Relaxed structures from a DFT study of these cases:
- bis(1-dimethylamino-2-propoxo)copper adsorbed on a full inhibitor layer of (dimethylamino)trimethylsilane (bound by SiMe3(NMe2) + H* → SiC3H9* + C2H7N; 0.7 per nm²) on methylated amorphous SiO2 (a model of SiOCH), with 2.8 Si-CH3 and 1.4 OH per nm²
- the reaction O-H* + Cu(dmap)2 → O-Cu(dmap)* + Hdmap (Cu(dmap)2 = bis(1-dimethylamino-2-propoxo)copper) at a full inhibitor layer of (dimethylamino)trimethylsilane (bound by SiMe3(NMe2) + H* → SiC3H9* + C2H7N; 0.7 per nm²) on methylated amorphous SiO2 (a model of SiOCH), with 2.8 Si-CH3 and 1.4 OH per nm²
- the reaction O-[C3H9Si]* + Cu(dmap)2 → O-Cu(dmap)* + [C3H9Si]dmap (Cu(dmap)2 = bis(1-dimethylamino-2-propoxo)copper) at a full inhibitor layer of (dimethylamino)trimethylsilane (bound by SiMe3(NMe2) + H* → SiC3H9* + C2H7N; 0.7 per nm²) on methylated amorphous SiO2 (a model of SiOCH), with 2.8 Si-CH3 and 1.4 OH per nm²

They can include metastable forms and reference structures, such as a clean host or a free molecule. Learned potentials proposed many of the starting structures, and made any amorphous part.

A slab (C7H28O56Si30), relaxed in r2SCAN+rVV10 with the first 34 atoms held:
121
Lattice="12.0481 0 0 -0.1842 12.0409 0 0 0 27.5" pbc="T T F"
H 6.495 8.504 6
H 1.397 2.37 6.221
H 5.891 4.253 6.189
H 11.44 11.547 6.235
O 0.269 11.591 6.618
O 0.771 2.226 6.933
O 8.161 3.645 7.092
H 10.633 4.226 7.212
Si 6.606 3.958 7.436
Si 6.571 8.685 7.449
Si 0.771 0.764 7.654
O 7.192 10.182 7.743
H 2.94 4.14 7.884
Si 9.444 3.98 8.027
O 5.941 2.668 8.148
O 7.549 7.546 8.092
O 5.076 8.57 8.086
O 2.237 0.405 8.21
O 6.488 5.182 8.481
O 9.145 0.083 8.704
O 11.695 0.874 8.784
O 9.067 5.368 8.81
O 3.884 10.753 8.875
O 9.703 2.679 8.951
Si 7.654 6.183 8.968
Si 7.948 10.878 9
Si 3.326 0.06 9.347
Si 10.2 1.178 9.301
Si 4.285 9.267 9.312
O 8.806 9.659 9.647
O 2.968 8.441 9.835
O 6.863 11.426 10.101
O 5.329 9.28 10.562
O 2.308 11.819 10.685
Si 3.016 4.299 9.331
O 3.015 5.894 9.468
O 4.473 1.164 9.664
Si 5.368 2.514 9.671
O 4.384 3.744 9.991
O 1.802 3.607 10.155
O 7.303 6.467 10.514
Si 2.85 7.023 10.581
O 6.539 2.63 10.81
O 10.325 1.086 10.904
Si 9.202 9.482 11.212
O 1.409 6.788 11.292
O 11.728 3.255 11.547
O 10.681 10.03 11.471
O 4.135 7.033 11.584
Si 1.299 3.317 11.67
O 9.02 7.968 11.72
Si 7.093 11.467 11.715
Si 10.472 2.324 11.938
O 9.046 3.15 11.884
Si 7.674 7.093 11.949
Si 4.97 8.401 11.917
Si 7.58 2.412 12.039
Si 2.006 0.298 12.13
O 7.933 0.847 12.058
O 8.176 10.35 12.097
O 1.973 1.932 12.213
O 0.314 11.841 12.332
O 6.409 7.966 12.517
O 1.678 4.574 12.654
O 5.864 11.27 12.747
Si 1.154 6.123 12.756
Si 11.436 10.608 12.775
O 3.978 9.25 12.866
O 7.996 5.959 13.027
O 0.29 9.361 13.264
O 2.736 11.619 13.259
O 10.777 1.807 13.426
O 11.692 6.135 13.357
O 7.072 2.755 13.542
H 9.215 3.893 13.736
O 1.926 7.17 13.747
O 10.404 11.23 13.876
Si 3.357 10.282 13.952
Si 1.133 8.486 14.336
Si 5.963 11.248 14.414
Si 10.326 0.685 14.508
O 9.181 4.289 14.618
Si 8.496 5.774 14.567
H 7.076 9.118 14.661
O 8.772 0.994 14.812
H 8.275 10.399 14.766
O 6.222 0.728 14.94
Si 7.385 1.856 14.907
Si 11.285 6.509 14.929
O 9.693 6.826 14.945
O 2.266 9.501 14.875
O 4.526 10.719 14.95
C 7.264 10.12 15.05
H 1.348 2.687 15.231
H 2.318 1.214 15.279
H 6.238 5.421 15.435
O 0.046 7.882 15.37
C 7.091 6.04 15.718
H 6.778 7.085 15.665
H 11.368 4.22 15.805
O 11.165 0.826 15.85
C 1.755 1.92 15.894
H 0.851 5.081 16.075
C 11.81 5.176 16.081
H 7.198 10.083 16.14
C 7.27 2.758 16.499
H 2.47 2.407 16.564
H 6.344 3.33 16.571
H 8.115 3.416 16.677
H 1.147 10.814 16.666
H 7.353 5.823 16.754
Si 0.406 1.065 16.855
H 11.509 5.422 17.102
H 7.247 1.997 17.284
C 0.79 11.45 17.478
H 11.434 3.051 17.941
H -0.018 10.923 17.99
H 1.615 11.566 18.185
C 11.844 2.098 18.278
H 11.06 1.569 18.825
H 0.605 2.312 18.981

A slab (C17CuH52N2O58Si30, net moment 1 μB), relaxed in r2SCAN+rVV10 with the first 34 atoms held:
160
Lattice="12.0481 0 0 -0.1842 12.0409 0 0 0 30" pbc="T T F"
H 6.495 8.504 6
H 1.397 2.37 6.221
H 5.891 4.253 6.189
H 11.44 11.547 6.235
O 0.269 11.591 6.618
O 0.771 2.226 6.933
O 8.161 3.645 7.092
H 10.633 4.226 7.212
Si 6.606 3.958 7.436
Si 6.571 8.685 7.449
Si 0.771 0.764 7.654
O 7.192 10.182 7.744
H 2.94 4.14 7.884
Si 9.444 3.98 8.027
O 5.941 2.668 8.148
O 7.549 7.546 8.092
O 5.076 8.57 8.086
O 2.237 0.405 8.21
O 6.488 5.182 8.481
O 9.145 0.083 8.704
O 11.695 0.874 8.784
O 9.067 5.368 8.81
O 3.884 10.753 8.875
O 9.703 2.679 8.951
Si 7.654 6.183 8.968
Si 7.948 10.878 9.001
Si 3.326 0.06 9.346
Si 10.2 1.178 9.301
Si 4.285 9.267 9.312
O 8.806 9.659 9.647
O 2.968 8.441 9.835
O 6.863 11.426 10.101
O 5.329 9.28 10.562
O 2.308 11.819 10.685
Si 3.015 4.291 9.33
O 3.035 5.889 9.448
O 4.478 1.159 9.664
Si 5.369 2.513 9.666
O 4.378 3.735 9.995
O 1.796 3.604 10.154
O 7.305 6.47 10.515
Si 2.86 7.014 10.561
O 6.562 2.648 10.773
O 10.331 1.088 10.909
O 1.41 6.766 11.249
Si 9.201 9.494 11.216
O 10.672 10.048 11.501
O 11.741 3.232 11.583
O 4.141 7.025 11.572
Si 1.31 3.301 11.673
O 9.025 7.976 11.717
Si 7.085 11.473 11.714
O 9.061 3.141 11.911
Si 7.68 7.102 11.945
Si 4.975 8.392 11.911
O 7.922 0.856 12.033
Si 10.483 2.298 11.98
Si 7.581 2.422 12.016
Si 2.005 0.287 12.134
O 8.161 10.35 12.098
O 1.993 1.92 12.213
O 0.318 11.83 12.355
O 6.412 7.966 12.519
O 1.712 4.566 12.642
Si 1.172 6.108 12.716
O 5.856 11.282 12.749
Si 11.404 10.632 12.82
O 3.985 9.233 12.868
O 8.01 5.973 13.026
O 11.709 6.11 13.317
O 0.227 9.364 13.337
O 2.742 11.597 13.253
O 10.78 1.797 13.476
O 7.007 2.785 13.485
H 9.184 3.883 13.737
O 1.942 7.179 13.684
Si 3.36 10.264 13.947
O 10.377 11.263 13.909
Si 1.137 8.461 14.324
Si 5.945 11.292 14.415
Si 10.267 0.713 14.595
O 9.154 4.288 14.616
Si 8.511 5.788 14.561
O 8.676 1.026 14.72
H 8.252 10.41 14.664
O 6.125 0.784 14.919
Si 7.312 1.895 14.858
Si 11.32 6.433 14.897
O 9.74 6.804 14.944
H 7.01 9.182 14.899
O 2.268 9.477 14.87
O 4.523 10.71 14.951
C 7.272 10.224 15.095
H 2.75 1.144 15.264
H 1.187 1.965 15.418
H 2.7 2.894 15.355
H 6.22 5.607 15.417
O 0.121 7.769 15.379
C 2.232 1.982 15.738
H 11.357 4.11 15.738
C 7.126 6.13 15.722
H 6.917 7.202 15.709
O 10.993 0.83 15.995
H 0.862 4.934 15.966
C 11.825 5.057 16.006
H 7.327 10.388 16.175
H 11.242 10.373 16.183
C 7.175 2.875 16.398
H 6.314 3.542 16.368
H 8.073 3.453 16.596
H 1.086 11.295 16.622
H 7.365 5.852 16.749
H 9.624 10.157 16.848
H 11.565 5.303 17.039
C 10.682 9.956 17.015
H 10.848 8.874 17.054
H 7.021 2.155 17.198
H 3.512 11.351 17.171
H 4.774 1.224 17.435
H 2.877 9.747 17.454
Si 2.358 1.882 17.587
C 1.399 11.301 17.673
Cu 10.41 0.694 17.753
C 2.823 10.782 17.792
O 8.582 0.214 17.867
C 4.153 1.808 18.118
H 4.563 2.822 18.139
H 2.126 4.283 18.073
O 1.465 0.599 18.172
H 0.565 3.488 18.202
H 0.753 9.356 18.3
N 11.094 10.588 18.278
C 1.626 3.379 18.427
C 0.486 10.408 18.494
H 8.996 3.016 18.68
H 6.003 11.483 18.654
H 3.157 10.839 18.832
H 7.417 1.564 18.92
H 10.699 3.443 18.919
C 7.953 0.603 19.045
H 4.258 1.389 19.122
H 9.305 10.007 19.183
C 10.377 9.896 19.345
C 9.843 2.934 19.357
H 10.622 8.821 19.351
H 1.758 3.336 19.511
H 0.702 10.612 19.548
C 6.726 11.614 19.461
N 10.173 1.511 19.57
H 7.195 10.648 19.66
H 0.134 1.897 20.033
C 8.999 0.8 20.138
H 9.592 3.411 20.314
H 10.645 10.307 20.32
H 6.184 11.936 20.355
C 11.324 1.4 20.474
H 9.166 11.872 20.49
H 11.573 0.35 20.612
H 8.608 1.363 20.998
H 11.088 1.852 21.447

A slab (C9CuH31NO57Si29, net moment 1 μB), relaxed in r2SCAN+rVV10 with the first 34 atoms held:
128
Lattice="12.0481 0 0 -0.1842 12.0409 0 0 0 30" pbc="T T F"
H 6.495 8.504 6
H 1.397 2.37 6.221
H 5.891 4.253 6.189
H 11.44 11.547 6.235
O 0.269 11.591 6.618
O 0.771 2.226 6.933
O 8.161 3.645 7.092
H 10.633 4.226 7.212
Si 6.606 3.958 7.436
Si 6.571 8.685 7.449
Si 0.771 0.764 7.654
O 7.192 10.182 7.744
H 2.94 4.14 7.884
Si 9.444 3.98 8.027
O 5.941 2.668 8.148
O 7.549 7.546 8.092
O 5.076 8.57 8.086
O 2.237 0.405 8.21
O 6.488 5.182 8.481
O 9.145 0.083 8.704
O 11.695 0.874 8.784
O 9.067 5.368 8.81
O 3.884 10.753 8.875
O 9.703 2.679 8.951
Si 7.654 6.183 8.968
Si 7.948 10.878 9.001
Si 3.326 0.06 9.346
Si 10.2 1.178 9.301
Si 4.285 9.267 9.312
O 8.806 9.659 9.647
O 2.968 8.441 9.835
O 6.863 11.426 10.101
O 5.329 9.28 10.562
O 2.308 11.819 10.685
Si 3.016 4.3 9.332
O 3.015 5.895 9.469
O 4.473 1.164 9.664
Si 5.369 2.515 9.671
O 4.383 3.744 9.99
O 1.802 3.608 10.159
O 7.298 6.468 10.513
Si 2.848 7.024 10.582
O 6.537 2.632 10.812
O 10.323 1.084 10.903
Si 9.201 9.481 11.213
O 1.408 6.788 11.293
O 11.724 3.251 11.545
O 10.679 10.025 11.476
O 4.132 7.034 11.588
Si 1.292 3.318 11.67
O 9.015 7.966 11.72
Si 7.095 11.469 11.714
Si 10.469 2.316 11.946
O 9.045 3.151 11.884
Si 7.669 7.093 11.949
Si 4.968 8.402 11.916
Si 7.581 2.413 12.041
Si 1.996 0.297 12.125
O 7.934 0.848 12.055
O 8.17 10.347 12.096
O 1.972 1.933 12.218
O 0.307 11.841 12.321
O 6.405 7.967 12.52
O 1.672 4.573 12.66
O 5.863 11.277 12.745
Si 1.148 6.126 12.758
Si 11.425 10.615 12.783
O 3.974 9.257 12.858
O 7.986 5.955 13.025
O 0.291 9.372 13.269
O 2.727 11.629 13.267
O 10.774 1.809 13.43
O 11.684 6.135 13.354
O 7.066 2.752 13.543
H 9.229 3.887 13.748
O 1.917 7.174 13.75
Si 3.349 10.281 13.947
O 10.4 11.237 13.878
Si 1.126 8.494 14.345
Si 5.968 11.254 14.408
Si 10.355 0.697 14.552
O 9.172 4.288 14.626
Si 8.488 5.772 14.565
H 7.052 9.117 14.708
H 8.272 10.384 14.724
O 8.775 0.995 14.808
O 6.216 0.732 14.947
H 2.641 1.528 14.864
Si 7.396 1.852 14.907
Si 11.274 6.512 14.925
O 9.683 6.827 14.94
O 2.268 9.502 14.877
O 4.525 10.723 14.94
C 7.267 10.13 15.05
H 1.359 2.698 15.248
H 6.222 5.441 15.424
O 0.034 7.881 15.368
C 2.282 2.24 15.603
H 3.045 3.016 15.745
C 7.084 6.04 15.719
H 6.789 7.091 15.69
H 11.398 4.207 15.782
O 11.191 0.864 15.877
H 0.849 5.123 16.083
C 11.805 5.175 16.073
H 7.237 10.138 16.142
H 3.597 0.242 16.414
C 7.267 2.76 16.498
H 6.356 3.355 16.555
Cu 0.569 0.173 16.738
H 8.124 3.399 16.688
H 7.345 5.797 16.75
N 2.025 1.54 16.867
H 11.48 5.401 17.092
C 3.196 0.733 17.303
H 7.219 2.001 17.283
H 3.823 10.159 17.528
H 0.674 2.978 17.574
H 3.972 1.392 17.716
O 1.365 11.127 17.772
C 1.591 2.491 17.901
H 2.367 3.249 18.065
C 2.536 11.705 18.281
C 3.604 10.641 18.481
H 1.406 1.962 18.834
H 4.522 11.074 18.884
H 3.242 9.887 19.179
H 2.517 0.136 19.261
